First-principles data

hexagonal La₃MgAlS₇ in No. 173 was studied in HSEsol, where its net magnetic moment equals 0.00 μB per atom.

Within optB86b-vdW, hexagonal Na₂CdSn in No. 194 is found to have a net magnetic moment of 0.00 μB per atom.

Cu2CdSnSe4 in I-42m was studied in LDA, where its net magnetic moment equals 0.00 μB per atom.

tetragonal Zn₂AuGaO₄ in No. 121 was studied in r2SCAN, where its net magnetic moment equals 0.00 μB per atom.

rhombohedral Au₄SnP₁₀ in No. 160 was studied in r2SCAN, where its net magnetic moment equals 0.00 μB per atom.

Within r2SCAN, orthorhombic Gd₂AgAl₃ in No. 25 (remark: the magnetic order is undecided) is found to have a net magnetic moment of 2.50 μB per atom.

orthorhombic WNi₃ in No. 59 was studied in PBEsol, where its net magnetic moment equals 0.00 μB per atom.

tetragonal MgBeS₂ in No. 122 was studied in HSE06, where its net magnetic moment equals 0.00 μB per atom.

tetragonal Pd₅Se₄ in No. 87 was studied in r2SCAN, where its net magnetic moment equals 0.00 μB per atom.

orthorhombic KCaBr₃ in No. 62 was studied in r2SCAN+rVV10, where its net magnetic moment equals 0.00 μB per atom.

Within r2SCAN, orthorhombic TiTaNb in No. 42 is found to have a net magnetic moment of 0.00 μB per atom.

tetragonal InBi₂Te in No. 123 was studied in r2SCAN+rVV10, where its net magnetic moment equals 0.00 μB per atom.

Within r2SCAN, Sr8V6O19 in Pmmm (remark: the magnetic order is undecided) is found to have a net magnetic moment of 0.02 μB per atom.

rhombohedral LuBiS₃ in No. 161 was studied in r2SCAN, where its net magnetic moment equals 0.00 μB per atom.

cubic La₆Mg₂₂Al in No. 225 was studied in r2SCAN, where its net magnetic moment equals 0.00 μB per atom.

orthorhombic LaNi₃Ge₂ in No. 74 was studied in r2SCAN, where its net magnetic moment equals 0.00 μB per atom.